First-principles data

- reaction Mo(EtCp)2* + H* → Mo(EtCp)* + EtCpH* on Mo(110), EtCpH: 1-ethylcyclopentadiene: harmonic transition-state theory on optB88-vdW//rev-vdW-DF2 (remark: the same calculation in rev-vdW-DF2 missed its lab check on barriers; the saddle is only one stage's, and another may be higher; DFT didn't follow the whole path) log10 k_fwd (s⁻¹ per site, unit coverages) at 200 °C -5.9, log10 k_fwd (s⁻¹ per site, unit coverages) at 300 °C -2.6, log10 k_fwd (s⁻¹ per site, unit coverages) at 400 °C -0.2, 300 °C reverse rate constant per site at unit coverages, log10(k/s⁻¹) 5.2
- breakdown of CHCHCHCHC already adsorbed on ruthenium (0001) into CHCHCHC* and CH*: harmonic transition-state theory on r2SCAN+rVV10//rev-vdW-DF2 (remark: the same calculation in rev-vdW-DF2 missed its lab check on barriers) log10 of the forward rate coefficient in s⁻¹ at 200 °C 0.5, log10 of the forward rate coefficient in s⁻¹ at 300 °C 2.7, log10 of the forward rate coefficient in s⁻¹ at 400 °C 4.3, 300 °C reverse rate constant per site at unit coverages, log10(k/s⁻¹) 0.1